YAlGa2N4 [I-4] (+1.6% uniaxial strain along [001], other dimensions held) was studied in DFT-PBEsol, where its calculated lowest direct band-gap energy E_dir equals 2.410 eV. monoclinic Ge1 O4 Zn3 [Cm] was studied in DFT (LDA) (remark: doubtful: it includes the strain energy of another functional's geometry), where its ΔH_f equals -1.4 eV/atom. H4NF-I was studied in DFT-PBE, where its static k value equals 4. calcite (CaCO3) was studied in PBE0@PBE, where its calculated lowest direct band-gap energy E_dir equals 8.154 eV.